Calculated properties

Compound & Symmetry & Functional & Refractive index n & Δn \\
\hline
TlCuZrSe3 & Cmcm & r2SCAN, of the electrons alone, at long wavelengths & 3.389 & 0.606 \\
LaGeTaO$_6$ & P312 & r2SCAN, of the electrons alone, at long wavelengths & 2.013 & 0.121 \\
α-strontium metatantalate & - & r2SCAN, of the electrons alone, at long wavelengths & 2.115 & 0.191 \\
MgAs$_2$O$_6$ & P$\bar{3}$1m & r2SCAN, of the electrons alone, at long wavelengths & 1.857 & 0.204 \\